* PbBiO(PO4) (space group P-1): r2SCAN shear modulus 27 GPa, Young's modulus 67 GPa
* Fe7Ti5O18 (space group P1): r2SCAN+U bulk modulus 189 GPa
* Be7HgSi8As4P12 (space group P1): HSE06 formation energy -0.35 eV per atom
* In2TeO6 (indium tellurate) (space group P321): r2SCAN shear modulus 68 GPa, Young's modulus 180 GPa
* Sc2GeTe4 (space group Imma): r2SCAN+rVV10 bulk modulus 46 GPa
* Heusler Pd2MnAl (space group Fm-3m): r2SCAN volume 14.6 Å³ per atom
* Co2SbO6 (space group P-31m), (11-22)-oriented surface: r2SCAN+rVV10 work function 6.18 eV
* Ag2MgSiS4 (space group I-42m), (0 0 1)-oriented surface: r2SCAN ionization potential 5.21 eV